DFT results

Formula, Symmetry, Method, Volume [Å3/atom]
Nb6Ni8Sn9 intermetallic, F-43m, r2SCAN, 19